SrSi$_{4}$O$_{9}$ (Ama2, #40) by a search for surface states (r2SCAN) -> theoretical extension of filled surface states into the gap from the valence band edge 0.26 eV